First-principles data

a-HfO2 (6.7 OH/nm²), tricarbonyl(cycloheptatriene)molybdenum adsorbed, 1.19 nm² supercell by ωB97M-V//r²SCAN+rVV10 (remark: not checked against measurements; one patch of a glass that a learned potential made) -> adsorption energy for molecular (undissociated) adsorption, negative if favorable -1.26 eV